First-principles data

With optB86b-vdW, we obtain for the (001) surface of Sc3BiTe2 [Immm] (18.6 Å film) an average DOS within approximately ±0.2 eV of the Fermi level of 0.821 states/eV per atom.
Calculations on the (110) surface of CrIrGa2 [Fm-3m] (10.7 Å film) with LDA yield an average DOS within approximately ±0.2 eV of the Fermi level of 0.456 states/eV per atom, a spin polarization near the Fermi level of -7.97 % and a maximum local spin moment of 3.149 μ_B.
With HSE06, we obtain for Ta3Mo [Fm-3m] an average DOS within approximately ±0.2 eV of the Fermi level of 0.885 states/eV per atom and a Fermi-surface average of v_F of 7.106 10⁵ m/s.
With HSE06, we obtain for BrCs2Hg(001) surface [Cmcm] (thickness t = 7.7 Å) (remark: doubtful) an average DOS within approximately ±0.2 eV of the Fermi level of 0.302 states/eV per atom.
With BLYP, we obtain for IrPd2Zn5(100) surface [I4/mmm] (thickness t = 3.9 Å) (remark: doubtful) an average DOS within approximately ±0.2 eV of the Fermi level of 0.409 states/eV per atom.
With MGGAC, we obtain for the (10-10) surface of La3RhIn3Sn2 [P-62m] (19.9 Å film) an average DOS within approximately ±0.2 eV of the Fermi level of 0.453 states/eV per atom.
Calculations on Co5Mn3Ni2(110) surface [P4/mmm] (thickness t = 6.9 Å) with HSE06 (remark: not the ground state) yield an average DOS within approximately ±0.2 eV of the Fermi level of 0.228 states/eV per atom, a spin polarization near the Fermi level of 13.55 % and a maximum local spin moment of 4.241 μ_B.
With MS-B86bl, we obtain for LaPt2ScZn(100) surface [I-4m2] (thickness t = 4.1 Å) an average DOS within approximately ±0.2 eV of the Fermi level of 0.803 states/eV per atom.
Calculations on LaPdNiSb2 [P4/nmm] with LDA yield an average DOS within approximately ±0.2 eV of the Fermi level of 0.414 states/eV per atom.
With HSE06, we obtain for CuGeHf2(010) surface [P2_1/m] (thickness t = 11.2 Å) an average DOS within approximately ±0.2 eV of the Fermi level of 0.608 states/eV per atom.
With GGA-PBEsol, we obtain for Au3KSn3(100) surface [Pmmn] (thickness t = 9.3 Å) (remark: doubtful: the k-mesh, or the interpolation on it, may be too coarse) an average DOS within approximately ±0.2 eV of the Fermi level of 0.299 states/eV per atom.
With r²SCAN, we obtain for a film with its surfaces parallel to the (110) planes of AgCuLaY (about 8 Å thick, with zinc in place of the outermost silver) an average DOS within approximately ±0.2 eV of the Fermi level of 0.923 states/eV per atom.
With GGA-PBEsol, we obtain for GaMnPd2(100) surface [I4/mmm] (thickness t = 4.0 Å) an average DOS within approximately ±0.2 eV of the Fermi level of 0.462 states/eV per atom, a spin polarization near the Fermi level of 1.22 % and a maximum local spin moment of 4.155 μ_B.
Calculations on Cu4Pt5(100) surface [I4/mmm] (thickness t = 8.1 Å) with GGA-PBEsol yield an average DOS within approximately ±0.2 eV of the Fermi level of 1.157 states/eV per atom.
Calculations on Ag2BaIn4Rh(11-20) surface [R-3m] (thickness t = 6.9 Å) with HSE06 yield an average DOS within approximately ±0.2 eV of the Fermi level of 0.407 states/eV per atom.
With HSE06, we obtain for AgNiSe3 [C2/m] an average DOS within approximately ±0.2 eV of the Fermi level of 0.271 states/eV per atom.
With r²SCAN+rVV10, we obtain for Pd2SiY(10-10) surface [P6_3/mmc] (thickness t = 7.3 Å) an average DOS within approximately ±0.2 eV of the Fermi level of 0.715 states/eV per atom.
With r²SCAN+D3(BJ)+SOC, we obtain for Au2InZn2(101) surface [I4/mmm] (thickness t = 10.7 Å) an average DOS within approximately ±0.2 eV of the Fermi level of 0.274 states/eV per atom.
With HSE06, we obtain for AlBaGa3(100) surface [I4mm] (thickness t = 6.8 Å) an average DOS within approximately ±0.2 eV of the Fermi level of 0.480 states/eV per atom.
Calculations on LaNi3Zn2(110) surface [Cmcm] (thickness t = 18.4 Å) with GGA-PBEsol yield an average DOS within approximately ±0.2 eV of the Fermi level of 0.659 states/eV per atom.
Calculations on the (11-20) surface of Ru3Ni [P-6m2] (5.3 Å film) with r²SCAN (remark: doubtful) yield an average DOS within approximately ±0.2 eV of the Fermi level of 1.060 states/eV per atom, a spin polarization near the Fermi level of -21.10 % and a maximum local spin moment of 1.252 μ_B.
With HISS, we obtain for AlLa2Si(110) surface [P2_1/m] (thickness t = 10.0 Å) an average DOS within approximately ±0.2 eV of the Fermi level of 0.441 states/eV per atom.
With r²SCAN, we obtain for HfMgSb(001) surface [P4/nmm] (thickness t = 7.3 Å) (remark: doubtful) an average DOS within approximately ±0.2 eV of the Fermi level of 0.339 states/eV per atom.
Calculations on Al2CoCu2(110) surface [I4mm] (thickness t = 8.4 Å) with HSE06 yield an average DOS within approximately ±0.2 eV of the Fermi level of 0.237 states/eV per atom, a spin polarization near the Fermi level of 6.83 % and a maximum local spin moment of 1.876 μ_B.
With MS-PBEl, we obtain for Ag2Au3In2(001) surface [C2/m] (thickness t = 12.9 Å) an average DOS within approximately ±0.2 eV of the Fermi level of 0.298 states/eV per atom.
Calculations on Mo3Ta4(11-20) surface [R3m] (thickness t = 9.1 Å) with HSE06 yield an average DOS within approximately ±0.2 eV of the Fermi level of 0.679 states/eV per atom.
Calculations on the (11-20) surface of PdCu2Sn2 [P-6m2] (4.4 Å film) with r²SCAN+SOC yield an average DOS within approximately ±0.2 eV of the Fermi level of 0.390 states/eV per atom.
With GGA-PBEsol, we obtain for AsTe2(10-10) surface [P-3m1] (thickness t = 14.3 Å) (remark: doubtful) an average DOS within approximately ±0.2 eV of the Fermi level of 0.518 states/eV per atom.
Calculations on Ir3Sn4(10-11) surface [R-3m] (thickness t = 3.6 Å) with optPBE-vdW yield an average DOS within approximately ±0.2 eV of the Fermi level of 0.691 states/eV per atom.
With r²SCAN, we obtain for BiN2SnTi4 [P-6m2] an average DOS within approximately ±0.2 eV of the Fermi level of 0.589 states/eV per atom.
Calculations on InNi3(100) surface [I4/mmm] (thickness t = 7.5 Å) with BEEF-vdW yield an average DOS within approximately ±0.2 eV of the Fermi level of 1.341 states/eV per atom.
With HSE06, we obtain for Al5CuIr4(110) surface [P4/mmm] (thickness t = 8.4 Å) an average DOS within approximately ±0.2 eV of the Fermi level of 0.294 states/eV per atom.